First-principles data

r²SCAN run on CuSn2As3 [Cc] finished: formation energy per atom = -0.10 eV/atom
r²SCAN run on Ti6AlSb [Pm-3] finished: volume = 17.6 Å³ per atom
r2SCAN+rVV10 run on monoclinic lithium manganese iodide (LiMnI3) [C2/m, no. 12] finished: ρ_calc = 4.18 g/cm^3, energy relative to competing phases = 50 meV per atom, cohesive energy of the solid = 2.87 eV/atom
an optimally tuned hybrid (PBE-based) run on rhombohedral bismuth cadmium aluminum oxide (BiCd2AlO6) [R3, no. 146] finished: tuned percentage of short-range HF exchange = 21.3 %, WF spread Ω for the orbital used to tune the hybrid = 1.42 Å²